Simulation summary

[r2SCAN] TiTaWRu (P4mm), (110) surface, 17.7 Å film: mean distance to the nearest neighbour = 2.685 Å, distance between the film's outermost nuclei = 15.56 Å, shortest distance between two atoms = 2.592 Å
[HSE06] MgCdSSe (Pmn2₁, no. 31), (100) surface, 10.4 Å thick film: mean distance to the nearest neighbour = 2.475 Å, distance between the film's outermost nuclei = 8.965 Å, shortest distance between two atoms = 2.362 Å